DFT results

| formula | space group | method | result |
|---|---|---|---|
| ZnCdHg2SeTe3 | Pmm2 | PBEsol+D3 | lowest optical phonon frequency at Γ (imaginary shown as negative) 16.43 cm⁻¹ |
| cubic KSrHgSb | F-43m, #216 | DFT-PBEsol | lowest optical phonon frequency at Γ (imaginary shown as negative) 46.97 cm⁻¹; birefringence (n<sub>e</sub> − n<sub>o</sub>) 0.000 |